compound & symmetry & case & method & remark & result \\
\hline
diamond cubic Si & Fd-3m & Re on Si's site & DD-RSH-CAM & unreliable, as a larger cell changes the relaxation energy greatly & mean phonon energy ħω for electron capture at q = 0 40 meV \\
bare C54-TiSi2(001) & - & surface Ti atom (bonded to 8 Si, and to C of the adsorbate; 0.1 Å below the adsorbate-free surface's top heavy atom) beside reacted GaMe3 (split into C2H6Ga (on Si and Ti) and CH3 (on Si and Ti)), coverage 0.64 per nm² & RPBE ΔSCF on r²SCAN+rVV10 geometries & its lab check passed, but had no case like this; the thin slab distorts; the surface is metastable, as it has a lower form; its calibration, in a metal, may not carry over; other products may be lower & Ti 2p3/2 core-level binding energy (CLBE, Fermi-level reference, aligned to one measured peak) 453.69 eV \\
fluorine substituting for oxygen in amorphous indium gallium zinc oxide (In:Ga:Zn = 2:1:3) & - & on a fourfold-coordinated O site with Zn (1.98, 2.08 Å) and In (2.17, 2.22 Å) neighbors in the defect-free host & HISS & a learned potential made the glass; not checked against measurements; one site in one model & reaction energy E$_r$ for occupying the vacant O site from ½F$_2$ (charge state going from 0 to +1, electron chemical potential at the CBM, negative if downhill) -5.05 eV; reaction energy E$_r$ for occupying the vacant O site from ½F$_2$ (charge state going from +2 to +1, electron chemical potential at the CBM, negative if downhill) -5.39 eV \\
reaction Ru(dmpd)2(g) + 28 O3(g) → Ru(s) + 14 CO2(g) + 11 H2(g) + 28 O2(g) & - & dmpd: 2,4-dimethylpentadienyl & RPBE//rev-vdW-DF2 & this method missed its lab check, putting depositions too far uphill & ΔE$_{el}$ for the reaction -95.51 eV; ΔG$_{rxn}$ (200 °C, each gas at 1 bar) -112.53 eV; ΔG$_{rxn}$ (300 °C, each gas at 1 bar) -115.77 eV; ΔG$_{rxn}$ (400 °C, each gas at 1 bar) -118.97 eV \\
bare (110)-oriented molybdenum surface & - & ordered monolayer of the phosphonic acid C10H6F17O3P (R-PO(OH)2 → RPO3H* + ½ H2, R = 1H,1H,2H,2H-perfluorodecyl) & rev-vdW-DF2 & this kind of calculation missed its lab check & grafting density giving the lowest per-molecule energy (of 2.38, 2.86 and 3.58) 3.58 molecules/nm² \\
H-passivated Si(001)-(2×1) & - & reaction GaCl3(g) + H* → GaCl2* + HCl(g) (exchange with a surface group; the two bonds swap partners) at a surface Ge atom next to Ge, 2.36 nm² supercell & ωB97M-V//r²SCAN+rVV10 with a CCSD(T) cluster correction & not checked against measurements & activation barrier relative to the adsorbed state 1.29 eV; apparent barrier referenced to separated reactants 0.61 eV; barrier for the back reaction of the adsorbed products 0.96 eV; energetic span δE, max(E$_j$ − E$_i$) with state j after state i, desorption included 1.29 eV \\
tetragonal P42/nmc Hf$_{0.5}$Zr$_{0.5}$O$_2$ & - & lattice-matched to the polar phase's (101) plane under -2% biaxial strain, own minimum-energy orientation, cation disorder from a single Hf$_{16}$Zr$_{16}$O$_{64}$ SQS & r²SCAN+rVV10 & not checked against measurements & pseudocubic lattice parameter, shortest axis 4.939 angstrom; length of the middle pseudocubic axis 5.090 angstrom; longest cell edge in the pseudocubic setting 5.206 angstrom \\
Si$_{46}$N$_{32}$C$_{26}$H$_{28}$ model of a-SiCN:H at 21 at% H & - & one H2O molecule, at the minimum-energy site of one simulation cell, centre 2.14 Å from the closest atom of the guest-free glass, closest contact H···N = 2.00 Å & r²SCAN on r²SCAN+rVV10 geometries & not checked against measurements; the glass is a bond-switching model; for the intact gas, which may also react with the glass & incorporation energy relative to the isolated gas species (negative if bound) -0.54 eV \\
amorphous 10:1:1 indium-gallium-zinc oxide & - & In atom (bonded to 4 O; to 5 O without the defect; 2.66 Å from the defect) at an O vacancy holding one H (charge -1; as H on metal; the missing O was bonded to 2 In and 1 Ga; nearest metals Ga at 2.0 Å, In at 2.7 Å, In at 3.0 Å, In at 3.1 Å and In at 3.4 Å) & HSE06 on r²SCAN geometries & such values missed their lab check, which had only other elements; a learned potential made the glass; it may ionize in a larger cell; metals trap two of the electrons, and in HSE06 such forms are almost never as stable as charge +1; includes a lasting rearrangement of the glass; the sign means little, as η is near 1 & nuclear quadrupole interaction constant C_Q(¹¹⁵In) -218 MHz \\
surface reaction CH$_3$CH$_2$CH$_2$CH$_2$_ads → CH$_3$CH$_2$CHCH$_2$_ads + H_ads on single-crystal Ir(211) & - & - & harmonic transition-state theory on optB88-vdW//rev-vdW-DF2 & the same calculation in rev-vdW-DF2 missed its lab check on barriers & log10 of the forward rate coefficient in s⁻¹ at 200 °C 10.9; log10 of the forward rate coefficient in s⁻¹ at 300 °C 11.3; log10 of the forward rate coefficient in s⁻¹ at 400 °C 11.5; log₁₀(k_−1/s⁻¹), reverse step, per site with θ = 1 for each reacting adsorbate, T = 300 °C 3.8 \\
low-density amorphous InGaZnO$_4$ (5.24 g/cm³) & - & O atom (bonded to 2 In and 1 Ga at 1.84 to 2.14 Å), defect-free, melt-quenched sample 7 & r²SCAN with semicore states & such values missed their lab check; a learned potential made the glass & C_Q (e²qQ/h) of ¹⁷O 5.03 MHz \\
an isolated pair of neutral La and Pt atoms & - & lowest electronic state found, head-on collision, by centre-of-mass energy & scalar-relativistic Hartree-Fock & not checked against measurements & minimum internuclear distance at a collision energy of 300 eV 1.027 angstrom; minimum internuclear distance at a collision energy of 1000 eV 0.776 angstrom; minimum internuclear distance at a collision energy of 3000 eV 0.573 angstrom \\
amorphous In-Ga mixed oxide with a molar In-to-Ga ratio of 1:1 & - & O atom (neighbours Ga at 1.88 Å (which has 5 O), Ga at 2.02 Å (5 O), In at 2.20 Å (6 O), In at 2.23 Å (5 O)), quenched sample no. 2, free of defects, convolved with a 1 eV broadening function, energies calibrated on the observed peak of ZnO & LAK with a full core hole on r²SCAN geometries & such values missed their lab check; a learned potential made the glass & O K-edge absorption threshold (taken at a cross-section of 0.25 Mb) 532.53 eV; absorption-weighted mean photon energy ⟨E⟩ at the O K edge from 528 to 548 eV 538.60 eV; O K-edge XANES peak energy (peak 1 of 3) 534.8 eV; E$_{peak}$ (O K-edge XAS, 2nd of 3 peaks) 537.5 eV; energy of the 3rd of 3 peaks in the O K-edge XAS spectrum 539.6 eV \\
quartz (silica) & P3$_2$21 & F atom occupying an O lattice site complexed with a Si vacancy defect, charge -1, C1 symmetry, atom: the defect's O, with 1 O and 1 Si as neighbours & DFT (r2SCAN) & - & valence angle ∠(O–O–Si) 109 deg \\
hydroxylated m-HfO$_2$(-111) with terminal and bridging OH coverages of 2.3 and 2.3 nm⁻² & - & O atom (bonded to C, and to Hf of the surface) of intact adsorbed MeCHO, adsorbed at an areal density of 0.76/nm² & r²SCAN on r²SCAN+rVV10 geometries & a bond of the surface opens & Bader charge on O in the ground state -1.25 e; Q$_{Bader}$ of O (final state, incl. core-hole charge) -0.72 e; Bader electrons gained by the adsorbate upon core-hole creation (overestimates the charge transfer) 0.34 \\
wurtzite AlN doped with Zn on 18.8% of cation sites and charge-compensated by vacancies on 6.25% of the N sites & - & zero pressure, one Al$_{39}$Zn$_9$N$_{45}$ SQS, single-domain state & hybrid DFT (HSE06) & the same calculation in r2SCAN+rVV10 missed its lab check & piezoelectric charge coefficient (d33) 6.2 pm/V; piezoelectric charge coefficient (d31) -2.5 pm/V; piezoelectric charge coefficient (d15) -3.1 pm/V; thin-film piezoelectric coefficient d33,f along c, substrate-clamped 4.52 pm/V \\
AlCu & C2/m & off-center substitutional F at the Al site, crystallographic position 2d, occupied by Al in the ideal crystal, for the cell choice having β = 125° & RPBE + defect scattering theory & not checked against measurements & isotropic average of the dilute-limit defect resistivity per at.% 16.6 μΩ cm per at.% \\
monoclinic (P21/c) ZrO2 with Ba on 6.25% of the cation sites and compensating vacancies on 3.12% of the O sites & - & clamped to the polar phase's (001) plane at 0% biaxial strain, in its own lowest orientation, one quasi-random Zr30Ba2O62 cell & r²SCAN+rVV10 & - & density ρ 5.895 g/cm^3; effective polar-mode frequency 334 cm-1 \\
MgO in the rock-salt structure with Sr occupying 4 of the 16 Mg sites in the cell & - & one quasi-random cell, stress-free, space group Cm, pseudocubic axes a ≤ b ≤ c, single domain at 0 K and fixed strain & DFT (LDA) & the same calculation in r2SCAN+rVV10 missed its lab check; a very soft mode makes the permittivity uncertain along one axis; the cell is polar, so this may be a frozen ferroelectric's response; r2SCAN+rVV10 misses the rise in permittivity seen in real (Be,Mg)O films & mean static relative permittivity 76.5; static dielectric constant along a 95.3; b-axis static dielectric constant 95.3; static permittivity parallel to the c axis 38.9 \\
N adatom on clean β-Si$_3$N$_4$(0001) & - & areal density of adsorbates: 0.67 nm⁻² & r²SCAN+rVV10 & the surface is metastable, as it has a lower form & deformation energy of the substrate 3.02 eV; interaction energy of the deformed adsorbate and surface -6.58 eV; nonlocal correlation contribution to the adsorption energy (dispersion) -0.10 eV; adsorption-induced change in zero-point energy 0.12 eV; maximum adsorbate vibrational wavenumber (harmonic approximation) 1352 cm-1 \\
second intermediate in the aqueous cleavage of the Si-F bond of Si(OSiH3)2(OH)-F (a cluster model of fluorinated SiO2) by water (helped by HF) & - & 3 further explicit waters, etchant at 1 mol/L, associative path; at this point: adduct & B3LYP-D4/C-PCM & - & internuclear distance of the scissile Si–F bond to the leaving group 1.740 angstrom \\
gas-phase dissociative ionization e⁻ + MeNH2 → CH3 + NH2⁺ + 2 e⁻ & - & parent molecule: methylamine & CCSD(T)//ωB97X-D3(BJ) & - & thermodynamic threshold (T = 0 K) 14.65 eV \\
dissociative electron ionisation of isolated CH$_2$FCHF to CH$_2$FCH⁺ + F + 2e⁻ (cation rearranged) & - & parent molecule: 1,2-difluoroethyl radical & ωB97M-V//ωB97X-D3(BJ) & not checked against measurements & thermodynamic threshold (T = 0 K) 12.06 eV \\
molybdenum disilicide & I4/mmm & Pt diffusing by the vacancy mechanism, occupying the Si lattice site, associated with a missing Si atom & DFT (r2SCAN) & not checked against measurements; may not be converged with the cell's size & binding energy of the solute–vacancy pair (positive values mean binding) 0.42 eV \\
W (110), bare & - & reaction [C4H10N]* + MoCl5 → Cl* + [C4H10N]MoCl4* at a full inhibitor layer of butylamine (bound by BuNH2 → C4H10N* + ½ H2; 6.1 per nm²), less one molecule per cell,, surface cell area 1.48 nm², p = 10 Pa & transition-state theory on rev-vdW-DF2//r²SCAN+rVV10 & not checked against measurements; from a constrained structure, not a true saddle; the rate leaves out the wait in a deeper state, so may be far too fast; the top may be a constrained point on the way into the layer; with estimated vibrations & log10 of the back-reaction rate constant in s⁻¹ at 400 °C -3.0; log10 γ (γ = reaction probability per collision) at 400 °C -1.9 \\
Cu & Fm-3m & Sc on Cu's site at the coherent twin boundary on (111) & RPBE on r²SCAN geometries & not checked against measurements & ΔE$_{seg}$ (site adjacent to the fault plane, nearest position, negative = segregation favored) -0.013 eV; E$_{seg}$ at the most stable site near the fault, negative for binding -0.017 eV \\
the (101) surface of tetragonal (P42/nmc) ZrO2 & - & indexed on the primitive cell, bare, lowest termination found & r²SCAN+rVV10 & not checked against measurements & surface energy 1.46 J/m² \\
gas-phase dissociative electron attachment e⁻ + Ni(CO)3(thf) → Ni(CO)2(thf)⁻ (as loosely held pieces) + CO & - & thf: tetrahydrofuran & B2GP-PLYP-D3(BJ)//ωB97X-D3(BJ) & not checked against measurements; the double hybrid and the other functionals disagree; spin-contaminated & thermodynamic threshold (T = 0 K) 3.53 eV \\
gas-phase reaction TiCl2(NH2)2 → TiCl(NH2)2 + Cl & - & - & a collision-limit estimate on PBE0-D3(BJ) & not checked against measurements & log10(k∞,max/s⁻¹) at 200 °C -28.0; log10(k∞,max/s⁻¹) at 300 °C -20.2; log10(k∞,max/s⁻¹) at 400 °C -14.7 \\
cleavage of the Si–H bond in Si(SiH$_3$)F$_2$-H (Si cluster model) by aqueous HF$_2$⁻ & - & 3 added explicit waters, c(etchant) = 1 mol/L, along the associative path & LC-ωPBE-D3(BJ)/SMD//B3LYP-D4 & this method missed its lab check & relative free energy of the product complex (PC) at 25 °C, with the sum of the isolated reactants set to zero -105.9 kJ mol⁻¹ \\
one chromium atom on free-standing monolayer 1H-WS$_2$ with oxygen in place of one sulfur of the upper face & - & - & RPBE on r²SCAN+rVV10 geometries & the same calculation in r2SCAN+rVV10 missed its lab check; the path crosses beside the opening & energy at the top of the pass-through barrier, relative to the atom far from the sheet 2.67 eV; energy of the penetration transition state referenced to the adatom on the pristine sheet 3.21 eV \\
H$_3$PO$_4$-promoted aqueous-phase hydrolysis of the Si-O linkage in the Si(OSiH$_3$)$_3$-OSiH$_3$ cluster representing SiO$_2$ & - & 3 additional explicit water molecules, 1 M etchant, associative pathway, not the lowest path found & r²SCAN-D4/SMD//B3LYP-D4 & this method missed its lab check & activation free energy at 25 °C (largest rise from the reactants or any earlier minimum) 87.9 kJ mol⁻¹ \\